Computed values

1. Ba$_{5}$Pt$_{2}$O$_{9}$ [P321, No. 150], neutral $\mathrm{Vac_{Pt}}$, under Pt-rich growth conditions, lattice site 2d (1/3, 2/3, 0.9): r2SCAN meta-GGA E$_{f}$ 4.2 eV
2. ScCr$_{6}$Ge$_{6}$ [Amm2, No. 38], neutral $\mathrm{Vac_{Sc}}$, Sc-rich: r2SCAN meta-GGA E$_{f}$ 3.0 eV
3. delta1-molybdenum mononitride, neutral $\mathrm{Vac_{N}}$, N-rich: r2SCAN meta-GGA E$_{f}$ 0.2 eV
4. Ti$_{2}$AlC [R$\bar{3}$m, No. 166], neutral $\mathrm{Vac_{Al}}$, Al-rich: r2SCAN meta-GGA E$_{f}$ 2.2 eV
5. Ag$_{2}$Mo$_{2}$O$_{7}$ (silver dimolybdate) [P$\bar{1}$, No. 2], neutral $\mathrm{Vac_{Ag}}$, 2i site at (0.21, 0.21, 0.23), Ag-rich conditions: r2SCAN meta-GGA E$_{f}$ 1.2 eV
6. B20 RuGe [P213], neutral Ge vacancy, Ge-rich: r2SCAN meta-GGA (remark: ends as Ru on Ge's site beside a vacancy of Ru) E$_{f}$ 2.0 eV
7. Sr$_{3}$GeO$_{5}$ [I4cm, No. 108], neutral $\mathrm{Vac_{Sr}}$, under Sr-rich growth conditions, 4a site at x = 0, y = 0, z = 0: r2SCAN meta-GGA E$_{f}$ 6.8 eV
8. Zr$_{3}$Al$_{4}$C$_{6}$ [R$\bar{3}$m, No. 166], neutral $\mathrm{Vac_{Al}}$, Al-rich growth conditions, 6c site at fractional coordinates (0, 0, 0.23): r2SCAN meta-GGA E$_{f}$ 3.0 eV
9. trirutile nickel tantalate, neutral $\mathrm{Vac_{Ni}}$, Ni-rich: r2SCAN+U E$_{f}$ 5.3 eV
10. ErZn$_{11}$Al [C2/m, No. 12], neutral $\mathrm{Vac_{Al}}$, Al-rich: r2SCAN meta-GGA E$_{f}$ 0.5 eV
11. YFe$_{4}$Si$_{2}$ [Pnnm, No. 58], neutral $\mathrm{Vac_{Si}}$, Si-rich: r2SCAN meta-GGA E$_{f}$ 3.1 eV
12. GeAs2 [Pbam], neutral As vacancy, site 4g at 0.23 0.54 0, As-rich: r2SCAN+rVV10 E$_{f}$ 1.9 eV
13. Zr$_{4}$PSe$_{5}$ [C2/m, No. 12], neutral $\mathrm{Vac_{Se}}$, 4i site at (0.33, 0, 0.67), Se-rich conditions: r2SCAN meta-GGA E$_{f}$ 3.1 eV
14. hcp silver [P6$_{3}$/mmc, No. 194], neutral $\mathrm{Vac_{Ag}}$, Ag-rich: r2SCAN meta-GGA E$_{f}$ 0.8 eV [experiment: Ag (fcc, Fm-3m): vacancy formation energy = 1.11 eV]
15. In(TeO3)F [P21/c], neutral In vacancy, In-rich: r2SCAN+rVV10 E$_{f}$ 8.0 eV
16. TaIr [Pmma], neutral Ir vacancy, site 2f at 0.25 0.5 0.54, Ir-rich: r2SCAN meta-GGA E$_{f}$ 3.2 eV